DFT results

When Ga23Ge2As23 in P3m1 is calculated with r²SCAN, the shear modulus is 46 GPa and the Young's modulus is 114 GPa.